DFT results

Calculations on 4H-germanium carbide (space group #186) (-3% [0001] uniaxial strain) with r2SCAN yield a mean transverse strain ε_trans of 0.327 %.
With HSE06, we obtain for Mg2Hg2SSe3 (space group R3m) (-0.75% uniaxial strain along [1-100]) a mean transverse strain ε_trans of 0.266 %.